Simulation summary

r2SCAN+rVV10 predicts that the reaction Fe(CO)5 → Fe(CO)4* + CO (neutral ligand's displacement) on m-HfO<sub>2</sub>(-111) surface with mixed hydroxylation, 2.3 bridging and 2.3 terminal OH per nm² (cell cross-section 1.31 nm² parallel to the surface) (remark: not checked against measurements) has a barrier height referenced to the adsorbed state of 1.37 eV, a saddle-point energy relative to the separated reactants of 0.44 eV, a ΔE‡_rev (adsorbed products) of 0.59 eV and an overall barrier height, largest energy difference between any state and a later, higher one, counting desorption of 1.42 eV.

r2SCAN on r2SCAN+rVV10 geometries gives a C atom (in C10H10O3Sc; bonded to H, O and 2 C; one of 2 alike) of the adsorbed product of the step O-Sc(C5H5)2* + O3 → O-Sc(C5H5)(C5H5O3)* (earlier: ScCp3 binds at O-H and loses Cp as CpH) on α-cristobalite SiO2(101) with 4.9 single silanols per nm² (coverage 0.61 per nm²) (remark: the product may have lower forms) a Bader effective charge of carbon in the ground state of 0.39 e, a Bader charge of C with the core hole (hole charge included) of -0.59 e and a Bader electrons gained by the adsorbate upon core-hole creation (overestimates the charge transfer) of 0.09.

r2SCAN+rVV10 predicts that polar orthorhombic (Pca21) HfO<sub>2</sub> with La on 6.25% of the cation sites and Nb on 6.25% of the cation sites ((001)-oriented film at +2% epitaxial strain, biaxial, one Hf<sub>28</sub>La<sub>2</sub>Nb<sub>2</sub>O<sub>64</sub> special quasirandom structure, uniform switching through the Pbcm phase, oxygen ions passing through the cation planes) has a mean distance moved by the anions relative to the cations of 0.752 Å and an effective charge of an anion over its travel of -2.09 e.

rev-vdW-DF2//r2SCAN+rVV10 gives the reaction Mg* + 2 F* + 2 CH3OH(g) → Mg vacancy + Mg(OCH3)2(g) + 2 HF(g) at a top Mg atom (originally bonded to 5 F) on MgF<sub>2</sub>(110) (simulation cell with a 1.58 nm² cross-section parallel to the surface) (remark: r2SCAN+rVV10 missed its lab check on which materials etch) an overall reaction energy per atom removed of 6.78 eV.